First-principles data

Task: estimate the DFT (r2SCAN) result for an In atom (neighbours O at 2.07, 2.15, 2.23, 2.24, 2.25 and 2.34 Å; nearest metal Ga at 3.09 Å; 4.01 Å from the defect) at an O vacancy (charge +1; the missing O was bonded to 2 In and 1 Zn; nearest metals In at 2.1 Å, In at 2.1 Å, Zn at 2.7 Å, Zn at 3.6 Å and Zn at 3.7 Å) in amorphous InGaZnO4 with a low mass density of 5.53 g cm⁻³ (remark: not checked against measurements; a learned potential made the glass; it may ionize in a larger cell; this method's Ga and In couplings were 30 to 70% too small in two measured radicals; the isotropic part lacks core polarization; this form is never the stable one in HSE06).
Answer: isotropic ¹¹⁵In hyperfine coupling 77.1 MHz, principal ¹¹⁵In hyperfine value (smallest in size) 76.7 MHz, principal ¹¹⁵In hyperfine value (middle in size) 77.0 MHz and principal ¹¹⁵In hyperfine value (largest in size) 77.5 MHz